DFT results

RPBE predicts that diffusion of the pair of substitutional W and a vacancy on Al sites along the coincidence interface of Al3Sc(111) with O-terminated α-quartz SiO2(0001) (near-coincidence 3:4 cell, rotated through 30°, SiO2 layer under 1.7% and 1.7% in-plane strain) (remark: the same calculation in r2SCAN missed its lab check; an idealized interface; the defect's lowest form includes an antisite, and might come apart; a lower structure may exist) has an energy change on moving the defect from bulk Al3Sc to the boundary (negative if energetically favourable) of -2.39 eV.
r2SCAN molecular dynamics gives the recoil ejection of SH from the surface of monolayer of MoS2, then modified (added H: 1.4 per nm²) (kick along the outward normal to the group SH as a whole, which has 3 S-Mo bonds to the surface and whose S lies 1.06 Å below the highest atom, 1.40 nm² cell at 0 K, one trajectory after a recoil of 3.371 eV) a magnetic moment summed over the atomic spheres of the SH at 13.64 fs of 0.00 μ_B, a magnetic moment summed over the atomic spheres of the SH at 26.84 fs of 0.00 μ_B, a magnetic moment summed over the atomic spheres of the SH at 46.64 fs of 0.00 μ_B, a magnetic moment summed over the atomic spheres of the SH at 71.46 fs of 0.30 μ_B and a magnetic moment summed over the atomic spheres of the SH at 106.66 fs of 0.44 μ_B.
r2SCAN+rVV10 gives the removal of one surface atom as HfCl4(g) on initially bare monoclinic HfO2(-111), after adsorbing 5.3 HCl per nm² (1.31 nm² cell) (remark: not checked against measurements; a rebuilt layer, which a real surface needn't reach; an upper bound) a lowest-energy removal cost among the sites examined, any ligands taken off the surface of 6.97 eV.
PBEsol on rescaled r2SCAN geometries gives a suspended (110)-oriented film, 0.47 nm in thickness, of TaN (tantalum nitride) in #225 (conduction along [001] at 300 K, 3 atomic planes thick) (remark: not checked against measurements; functionals differ widely on its moments) a Sharvin conductance per unit width of 6.28 G₀/nm, a ballistic Landauer conductance per cross-sectional area G/A of 1.05 ×10¹⁵ S/m², a ballistic conductance per unit area normalised by its bulk value of 0.699 and a relative conductivity σ/σ_bulk (constant-τ approximation, same τ for both) of 0.404.
HSE06-D3(BJ)//r2SCAN+rVV10 predicts that the ligand transfer F* + AlCl(CH3)2 → Cl* + AlF(CH3)2, which hands Cl to a top Mg atom (originally bonded to 5 F) on MgF2(110) surface (cell area 1.58 nm²) (remark: not checked against measurements) has an energy of the deepest minimum found relative to the separated reactants of -2.16 eV.
PBEsol ΔSCF on r2SCAN+rVV10 geometries gives a Si atom (in SiH3; bonded to 3 H, and to N of the surface) of reacted Si2H6 (split into SiH2 (on N and Si), H (on Si) and SiH3 (on N and Si)) on adsorbate-free β-Si3N4(0001) (0.67 nm⁻² coverage) (remark: its lab check passed, but had no case like this; the surface is metastable, as it has a lower form; other products may be lower) a Si 2p3/2 core-level binding energy (CLBE, from the surface's pre-adsorption vacuum level, aligned to one measured peak) of 107.28 eV and a binding energy offset of the silicon 2p3/2 photoemission peak from the substrate's own peak of 0.55 eV.
r2SCAN on HSE06 geometries predicts that the yttrium-aluminum pair (YLa–AlLa) in hexagonal lanthanum oxide in #164 (charge +1, spin 1/2, about C1 symmetry, nucleus: La with 7 O at 2.35 to 2.69 Å, 2.6 Å from the atom with the most spin) (remark: a lower, rearranged state exists; the isotropic part lacks core polarization) has a ¹³⁹La isotropic hyperfine coupling constant of -23.9 MHz and an anisotropic ¹³⁹La hyperfine coupling constant b (A∥ = a + 2b) of 5.21 MHz.
r2SCAN on r2SCAN+rVV10 geometries predicts that a surface Ge atom (bonded to 3 Ge, and to Mg of the adsorbate; 0.1 Å above the adsorbate-free surface's top heavy atom) beside the adsorbed product of the step Ge-H* + MgCp2 → Ge-Mg(C5H5)* + CpH on Ge(100)-(2×1), with one H on each dimer atom (coverage 0.78 per nm²) (remark: the product may have lower forms) has a ground-state partial charge on Ge from Bader analysis of -0.53 e and a Bader charge of Ge with the core hole (hole charge included) of -0.74 e.
DD-PBE0 on HSE06 geometries predicts that the germanium-carbon pair (GeAl–CN) in wurtzite aluminum nitride in #186 (charge +1, spin 1/2, about Cs symmetry, nucleus: N with 4 Al at 1.88 to 1.93 Å, 3.09 Å from the atom with the most spin) has a ¹⁴N isotropic hyperfine coupling constant of 6.04 MHz, a ¹⁴N anisotropic hyperfine constant b (A∥ = a + 2b) of 3.38 MHz, a ¹⁴N quadrupole coupling constant e²qQ/h of 0.48 MHz and a Voronoi atomic spin population ρ of 0.061 electrons.
r2SCAN+rVV10 gives the RP-type layered perovskite Ba4Ti3O10 (stress-free, space group Fmm2, the ideal Ruddlesden-Popper cell's axes a ≤ b) (remark: not checked against measurements) a mean polar displacement Δ_Ti along a of 0.101 Å, an average Ti polar off-centering along b of 0.101 Å and a mean Ti polar displacement along the c axis of 0.000 Å.
HSE06 on r2SCAN geometries gives an In atom (neighbours O at 2.05, 2.06, 2.17 and 2.24 Å; nearest metal Zn at 3.00 Å; 4.99 Å from the defect) at an O vacancy with one H 3.9 Å away (charge 0; as H on metal; the missing O was bonded to 1 In, 2 Ga and 1 Zn; the metals nearest to the vacant site are In at 2.0 Å, Zn at 2.3 Å, Zn at 2.4 Å, In at 2.6 Å and Zn at 3.5 Å) in low-density a-InGaZnO4 model with ρ = 5.24 g·cm⁻³ (remark: not checked against measurements; a learned potential made the glass; it may ionize in a larger cell; this method's Ga and In couplings were 30 to 70% too small in two measured radicals; the isotropic part lacks core polarization; this form is never the stable one in HSE06) a ¹¹⁵In isotropic hyperfine coupling constant of 218 MHz, a ¹¹⁵In hyperfine coupling tensor principal component (smallest in magnitude) of 216 MHz, a principal hyperfine parameter A_ii of ¹¹⁵In (second largest in magnitude) of 216 MHz and a ¹¹⁵In hyperfine coupling tensor principal component (largest in magnitude) of 222 MHz.
B2GP-PLYP-D3(BJ)//ωB97X-D3(BJ) predicts that the gas-phase dissociative electron attachment e⁻ + CoCp(C2Me2) → Co(C2Me2)⁻ + Cp (C2Me2: 2-butyne) (remark: not checked against measurements; a ground state's spin is unsure; spin-contaminated) has a thermochemical threshold at 0 K of 3.66 eV.
r2SCAN predicts that a Ga atom (bonded to 4 O; 2.84 Å from the defect) at an O vacancy holding two H (charge +2; as one H on metal and a hydroxyl; the missing O was bonded to 3 Ga; nearest metals Ga at 1.6 Å, Ga at 2.6 Å, Ga at 3.0 Å, Ga at 3.3 Å and Ga at 3.3 Å) in Ga-Zn-O in the amorphous phase (Ga:Zn at. ratio 5:1) (remark: not checked against measurements; a learned potential made the glass; without the cell's charged background, about 0.2 eV higher per unit of positive charge; with the core hole its sign may differ) has an initial-state contribution to the Ga 1s binding energy shift from the average over Ga atoms in the defect-free film of 0.18 eV and a change in the atom's initial-state Ga 1s binding energy on introducing the defect of 0.16 eV.
PBEsol on HSE06 geometries predicts that the oxygen-hafnium pair (O_i–Hf_Al) in alpha-alumina in #167 (charge +2, spin 1/2, about C1 symmetry, nucleus: Hf with 7 O at 1.98 to 2.45 Å, part of the defect, 2.45 Å from the atom with the most spin) has a Voronoi atomic spin population ρ of -0.002 electrons.
transition-state theory on PBEsol predicts that a single Ta adatom on Rh(110) (remark: the same calculation in r2SCAN+rVV10 missed its lab check on barriers; the adatom is metastable, as it's lower once it enters or rearranges the surface; the prefactor is assumed, and may be tenfold off) has an exchange frequency per pathway with a surface atom at 25 °C of 400000 s⁻¹, an exchange frequency per pathway with a surface atom at 100 °C of 8.4e+06 s⁻¹, an exchange frequency per pathway with a surface atom at 250 °C of 2.7e+08 s⁻¹ and an exchange frequency per pathway with a surface atom at 400 °C of 1.9e+09 s⁻¹.
PBE0-D3(BJ) on r2SCAN+rVV10 geometries predicts that the reaction Sn-O + NH3 → Sn-NH2 + H-O of one molecule with one Sn-O bond in SnO2 glass (one bond selected for low E_TS, r = 2.01 Å, CN(attacked Sn) = 6 O, CN(leaving O) = 3 Sn, θ(Sn–O–Sn) = 132° and 138° relative to the bond) (remark: a learned potential made the glass; the attacked bond doesn't fully break) has a calculated E_g (Γ point, TS) of 3.06 eV and a calculated Γ-point band gap of the product supercell of 3.10 eV.